## Y-Sc-In compound Y₂ScIn₂ [P4/mbm], (100) surface plane, 15.6 Å thick
r²SCAN+D3(BJ) results
surface energy per unit area: 1.6 J/m^2

## iridium palladium arsenide IrPd₃As₈ [R3̄], (0001) surface plane, 3.5 Å thick
HSE06 results
remark: doubtful: it includes the strain energy of another functional's geometry
surface energy per unit area: 0.8 J/m^2

## ordered Hf₀.₅Ti₀.₅N (112̄0) [R3̄m], 9.3 Å thick
BEEF-vdW results
remark: doubtful: it includes the strain energy of another functional's geometry
surface energy per unit area: 2.7 J/m^2

## Sc-Zr-Ru-Ir compound ScZrRuIr [F4̄3m], (110) surface plane, 11.4 Å thick
r²SCAN results
surface energy per unit area: 2.2 J/m^2

## magnesium manganese silicide MgMnSi [P4/nmm], (100) surface plane, 3.8 Å thick
PBEsol+SOC results
surface energy per unit area: 1.7 J/m^2

## PtSbAs (001) [P2₁3], 12.4 Å thick
revTPSS results
remark: doubtful: it includes the strain energy of another functional's geometry
surface energy per unit area: 1.0 J/m^2

## cubic CaZrF6 [Fm-3m], (001) surface, 4.3 Å film
HSE06 results
surface energy per unit area: 0.4 J/m^2

## Co-Ni-Cu compound CoNiCu₄ [P3m1], (112̄0) surface plane, 6.2 Å thick
PET-OMat-S (machine-learned potential) results
surface energy per unit area: 1.9 J/m^2